First-principles data

Cs₂PbCl₆(100) (Fm-3m)/BP(100) (F-43m) heterojunction | r2SCAN+rVV10 with HSE06 band edges | valence offset (film less substrate): -1.43 eV | conduction offset (film less substrate): -0.961 eV